First-principles data

According to DFT-HSE06, a triclinic I2 Pd1 Se1(010) slab [P-1] (slab thickness = 12.7 Å) has a calculated Eg^dir of 0.865 eV.
At the vdW-DF-cx level, an orthorhombic Ti3 W1(001) slab [Cmcm] (slab thickness = 8.8 Å) shows a work function Φ of 4.39 eV.
According to rev-vdW-DF2, a free-standing 2D crystal of monoclinic As1 S4 Ti1 [P2/m] (1 monolayer) has a cleaving energy of 0.34 J m-2.
According to DFT-PBEsol, Cu substituting for V in Zn3V2O8 [Cmce] (1 in 4) has a total magnetic moment per cell of 3.955 μ_B and a maximum local spin moment of 0.970 μ_B.